First-principles data

compound; symmetry; theory; result
Ba₂TeCl₂; P3̄m1; PET-OMat-S (machine-learned potential); "elastic constant C44 16.63 GPa; Poisson's ratio (Hill average) 0.305; longitudinal speed of sound in a polycrystal 3.309 km/s; transverse speed of sound in a polycrystal 1.753 km/s; elastic Debye temperature 173.2 K"
intermetallic Rh₂CdPb₃; Fmmm; LDA; volume 22 Å³/atom